DFT results

| compound | symmetry | system | theory | remark | result |
|---|---|---|---|---|---|
| AgNi2Zr2 | P4/mbm | - | HSE03 | - | D(E) averaged from about 0.4 eV below to about 0.4 eV above EF 0.580 states/eV per atom |
| F18NbTa2Zn3 | Immm | - | r²SCAN | doubtful: the average over energy may be far from the value at the Fermi level itself, and can even change the other way | D(E) averaged from about 0.4 eV below to about 0.4 eV above EF 1.016 states/eV per atom |
| SbSc5Si2 | Fmmm | titanium-for-scandium substitution (Ti(Sc)) (9-fold site), substituted fraction x = 1/20 | GGA-PBEsol | - | D(E) averaged from about 0.4 eV below to about 0.4 eV above EF 1.146 states/eV per atom; electron spin polarization in an energy window around EF 7.41 %; total spin magnetic moment of the cell 7.501 μ_B; maximum site-projected spin moment 0.666 μ_B |
| AlBBa2Pd6 | C2/m | neutral vacancy on the barium sublattice (V(Ba)), 30-site supercell | HSE | - | D(E) averaged from about 0.4 eV below to about 0.4 eV above EF 0.283 states/eV per atom |